First-principles data

When an O atom (bonded to 2 In, 1 Ga and 1 Zn; 3.43 Å from the defect) at an O vacancy holding two H (charge 0; as two H on metals; the missing O was bonded to 1 In, 1 Ga and 2 Zn; nearest metals Ga at 1.9 Å, Zn at 2.1 Å, Zn at 3.1 Å, In at 3.3 Å and In at 3.4 Å) in amorphous InGaZnO4 (cooled at 270 K/ps) is calculated with DFT (r2SCAN) (remark: not checked against measurements; a learned potential made the glass; includes a lasting rearrangement of the glass; with the core hole its sign may differ), the ΔEB(O 1s, initial state) with respect to the pristine-film O average is 0.01 eV and the O 1s BE shift (initial state only, same atom, defective minus pristine) is -0.04 eV.